DFT results

crystal & space group & system & method & volume [Å³/atom] \\
\hline
Al$_3$V$_2$As$_3$ & R32, No. 155 & ferromagnetically ordered & DFT-PBEsol & 15 \\